Calculated properties

A Ge substitutional on Bi (site 4 of 4) in triclinic Bi<sub>4</sub>STe<sub>5</sub> [P1, triclinic] (1 in 12) was studied in LDA (remark: doubtful: it includes the strain energy of another functional's geometry), where its substitutional energy equals 0.53 eV.

A P substitutional on N (site 4 of 6) in trigonal ScGa<sub>2</sub>Al<sub>3</sub>N<sub>6</sub> [P3m1, trigonal] (1 in 18) was studied in MACE-MPA-0 (machine-learned potential), where its substitutional energy equals 2.54 eV.

Within r2SCAN, a Ca substitutional on La in hexagonal La<sub>3</sub>HfSb<sub>5</sub> [P6<sub>3</sub>/mcm, hexagonal] (1 in 12) is found to have a substitutional energy of 1.07 eV.

A Zn substitutional on In in trigonal MgRh<sub>3</sub>In<sub>2</sub> [P-3m1, trigonal] (1 in 12) was studied in r2SCAN+rVV10+SOC, where its substitutional energy equals 0.54 eV.

A Te substitutional on Ge in CaIrO3-type magnesium metagermanate (1 in 6) was studied in HSE06, where its substitutional energy equals 4.66 eV.

An As substitutional on Te (site 1 of 4) in monoclinic ZrSeTe [Cm, monoclinic] (1 in 12) was studied in LDA (remark: doubtful: it includes the strain energy of another functional's geometry), where its substitutional energy equals 0.94 eV.

Within optB88-vdW, Mo substituting for Al in PdAl2 [Fm-3m] (1 in 32) (remark: doubtful: it includes the strain energy of another functional's geometry) is found to have a substitutional energy of 2.75 eV.

Ba substituting for La in La2ScIr4Ga3 [C222] (1 in 6) was studied in MACE-MPA-0 (machine-learned potential), where its substitutional energy equals 1.44 eV.

Within WC, Hf substituting for La in LaRu2AlO6 [Pmn21] (1 in 4) (remark: doubtful: it includes the strain energy of another functional's geometry) is found to have a substitutional energy of -0.30 eV.

An Au substitutional on Ag (10-fold site) in monoclinic Ag<sub>3</sub>Te<sub>2</sub> [P2, monoclinic] (1 in 18) was studied in r2SCAN, where its substitutional energy equals 0.17 eV.

Within r2SCAN, Br substituting for Te in Hf2Te3 [R-3] (1 in 18) is found to have a substitutional energy of 0.20 eV.

Within r2SCAN, a Ti substitutional on In in hexagonal Ni<sub>3</sub>In [P6<sub>3</sub>/mmc, hexagonal] (1 in 6) (remark: doubtful) is found to have a substitutional energy of -1.25 eV.